{"formula": "SrCaPd4", "sg": "F-43m, No. 216", "xc": "r2SCAN", "nearest neighbours (Pd–Pd) [Å]": 2.74, "nearest neighbours (Ca–Pd) [Å]": 3.22, "nearest neighbours (Sr–Pd) [Å]": 3.22}
{"formula": "Rb2K2CdSb2", "sg": "R-3m", "xc": "r²SCAN+rVV10", "mean electron mass [m_e]": 0.26}
{"formula": "Pd8Ge2Bi", "sg": "C2/m, No. 12", "xc": "r2SCAN", "electrons per atom (filled shells, Pd 4d)": 9.3, "band centre from the Fermi level (filled shells, Pd 4d) [eV]": -2.94, "electrons per atom (filled shells, Ge 4s)": 1.4, "band centre from the Fermi level (filled shells, Ge 4s) [eV]": -9.61, "electrons per atom (filled shells, Ge 4p)": 2.7, "band centre from the Fermi level (filled shells, Ge 4p) [eV]": -4.44}
{"formula": "Y4NiZn3", "sg": "P4/mmm", "xc": "r2SCAN", "resistivity times mean free path along worst axis [×10⁻¹⁶ Ω m²]": 17.8}
{"formula": "NaAuUSe3", "sg": "Cmcm, No. 63", "xc": "r²SCAN+rVV10", "electrons per atom (filled shells, Au 5d)": 9.5, "band centre from the valence band top (filled shells, Au 5d) [eV]": -4.41, "electrons per atom (filled shells, U 6d)": 2.5, "electrons per atom (filled shells, U 5f)": 2.9, "band centre from the valence band top (filled shells, U 5f) [eV]": -0.72, "electrons per atom (filled shells, Se 4p)": 4.5}
{"formula": "CrNiRh2", "sg": "Pmmm", "xc": "r2SCAN", "mean Bader basin volume (Cr) [Å³]": 9.8, "mean Bader basin volume (Ni) [Å³]": 10.8, "mean Bader basin volume (Rh) [Å³]": 15.3}
{"formula": "Zr2Pd4Au3", "sg": "C2/m", "xc": "r2SCAN", "permittivity at 633 nm (ε1)": 9.5, "permittivity at 633 nm (ε2)": 21}
{"formula": "C15 YbRh2", "xc": "r2SCAN", "energy of formation [eV/atom]": -0.64}